Calculated properties

r2SCAN+rVV10 gives the reaction Al-O + HF → Al-F + H-O of one molecule with one Al-O bond in Al2O3 glass (at one 1.91 Å bond picked as typical, with the attacked Al bonded to 5 O, and the leaving O to 4 Al at angles of 91°, 92° and 156° to the bond) (remark: a learned potential made the glass) a calculated Eg(Γ) before the molecule arrives of 4.46 eV.
transition-state theory on r2SCAN+rVV10 gives Si2Cl6 adsorbed on a full inhibitor layer of butanethiol (bound by BuSH → C4H9* + S* + ½ H2; 2.7 per nm²), less one molecule per cell, on bare W(110) surface (1.48 nm² cell, gas at 10 Pa) (remark: not checked against measurements; with estimated vibrations) a log10(θ) at adsorption-desorption equilibrium for the intact molecule, 400 °C, reactions ignored of -9.8.
ωB97X-D3(BJ) gives gaseous BCl3(AsH3)⁻ (doublet, in loosely held pieces, anion of: (arsine)trichloroboron) a closest B-Cl distance of 1.870 angstrom and a d(B–As) of 3.577 angstrom.
HSE06 on r2SCAN geometries gives a Ga atom (bonded to 4 O; 3.58 Å from the defect) at an O vacancy holding two H (charge +2; as one H on metal and a hydroxyl; the missing O was bonded to 1 Ga and 3 Zn; nearest metals Ga at 1.8 Å, Zn at 2.1 Å, Zn at 2.3 Å, Zn at 2.8 Å and Zn at 3.3 Å) in a-In–Ga–Zn–O with cation ratio In:Ga:Zn = 1:3:6 (remark: such values missed their lab check; a learned potential made the glass; the structure isn't a minimum in HSE06) a ⁷¹Ga QCC (C_Q) of -15.5 MHz.
ωB97M-V//ωB97X-D3(BJ) gives the gas-phase dissociation TaO(OMe)⁻ → Ta(OMe) + O⁻ (remark: not checked against measurements) an energy change on dissociation at 0 K of 7.61 eV.
transition-state theory with Eckart tunneling on ωB97M-V//ωB97X-D3(BJ) predicts that the gas-phase ligand exchange Cu(acac)2 + AlH3 → CuH(acac) + AlH2(acac) (acac: acetylacetonate) (remark: not checked against measurements; in ωB97M-V at 300 °C it's limited by collisions, so only an upper bound; a far lower saddle may exist; overstated, as the saddle lies below the reactants) has a log₁₀ reaction probability per collision (100 °C, high-pressure limit) of 0.0, a log₁₀ reaction probability per collision (200 °C, high-pressure limit) of 0.0, a log₁₀ reaction probability per collision (300 °C, high-pressure limit) of 0.0 and a log₁₀ reaction probability per collision (400 °C, high-pressure limit) of 0.0.
DFT-PBEsol predicts that rutile TiO2 with 2 Y for Ti and 2 interstitial Li in 8 formula units (lowest arrangement found, stress-free, space group Ima2, the ideal rutile cell's axes a ≤ b, single domain at 0 K and fixed strain) (remark: the same calculation in r2SCAN+rVV10 missed its lab check; functionals disagree over twofold along one direction; functionals disagree on how polar it is; the cell is polar, so this may be a frozen ferroelectric's response; undoped rutile TiO2 comes out much too soft) has a smallest principal component of the static permittivity tensor of 22.6, an intermediate principal static dielectric constant of 50.0 and a largest principal static dielectric constant of 51.5.
CCSD(T)//ωB97X-D3(BJ) gives the dissociation of RuI(CO)3 into Ru(CO)3 and I in the gas phase (remark: not checked against measurements) a BDE(0 K) of 2.41 eV.